- SrSnO3 (P4/mbm): PBEsol calculated density 6.389 g cm⁻³, nearest-neighbor distance averaged over all atoms 2.159 angstrom, lattice constant a 5.663 angstrom, lattice parameter c 4.122 angstrom, ⟨d⟩ from the Sn site to its 6 NNs 2.052 angstrom [expt.: SrSnO3 (orthorhombic, Pnma): density 6.56 g/cm³ (powder, X-ray density)]